Simulation summary

single H trapped at an O vacancy in amorphous Ga–Zn–O with an Ga:Zn cation ratio of 1:2, q = +1, d(H–Zn) = 1.66 Å, 1.71 Å, d_min(H···O) = 2.68 Å; r²SCAN (remark: a learned potential made the glass; this method's wavenumbers just missed their lab check); highest harmonic wavenumber of H 1517 cm-1; Bader charge of H -0.44 e
an O vacancy holding one H in amorphous In-Ga-Zn oxide (In:Ga:Zn = 3:1:2), charge -1, with H bonded to Ga at 1.55 Å, In at 2.35 Å, and 2.57 Å from the nearest O; r²SCAN (remark: a learned potential made the glass; this method's wavenumbers just missed their lab check); highest harmonic wavenumber of H 1971 cm-1; Bader charge of H -0.43 e
interstitial H in amorphous InGaZnO4, charge -1, with H bonded to In at 1.92 Å, In at 1.97 Å, and 2.69 Å from the nearest O; r²SCAN (remark: a learned potential made the glass; this method's wavenumbers just missed their lab check); highest harmonic wavenumber of H 1342 cm-1; Bader charge of H -0.45 e
H at an interstitial site in amorphous In-Ga-Zn oxide (In:Ga:Zn = 2:3:1 at. ratio), charge state -1, H bonded to Ga (1.61 Å) and Zn (1.74 Å), closest O 2.45 Å away from H; r²SCAN (remark: a learned potential made the glass; this method's wavenumbers just missed their lab check); highest harmonic wavenumber of H 1852 cm-1; Bader charge of H -0.45 e
O vacancy occupied by a single H atom in amorphous In-Ga-Zn-O (In:Ga:Zn = 1:2:1), charge state +1, H bonded to Zn (1.71 Å) and In (1.97 Å), closest O 2.79 Å away from H; r²SCAN (remark: a learned potential made the glass; this method's wavenumbers just missed their lab check); highest harmonic wavenumber of H 1379 cm-1; Bader charge of H -0.49 e
an O vacancy holding one H in amorphous In-Ga-Zn oxide (In:Ga:Zn = 5:1:6), charge -1, with H bonded to Zn at 1.71 Å, Zn at 1.73 Å, Zn at 2.08 Å, and 2.72 Å from the nearest O; r²SCAN (remark: a learned potential made the glass; this method's wavenumbers just missed their lab check); highest harmonic wavenumber of H 1357 cm-1; Bader charge of H -0.47 e
H_O defect, a single H in place of O, in a-Ga2O3, q = -1, d(H–Ga) = 1.64 Å, 1.81 Å, d_min(H···O) = 2.35 Å; r²SCAN (remark: a learned potential made the glass; this method's wavenumbers just missed their lab check); highest harmonic wavenumber of H 1643 cm-1; Bader charge of H -0.48 e
O vacancy occupied by a single H atom in amorphous In-Ga-Zn-O (In:Ga:Zn = 2:1:1), charge state -1, H bonded to Ga (1.71 Å) and In (1.95 Å), closest O 2.60 Å away from H; r²SCAN (remark: a learned potential made the glass; this method's wavenumbers just missed their lab check); highest harmonic wavenumber of H 1476 cm-1; Bader charge of H -0.46 e